DFT results

Task: estimate the optB88-vdW//rev-vdW-DF2 result for HI* → H* + I* on Br-precovered Mo(110) (6.2 Br/nm²) (supercell area of 1.12 nm²) (remark: not checked against measurements).
Answer: reaction energy E_rxn, non-interacting separate adsorbates -2.18 eV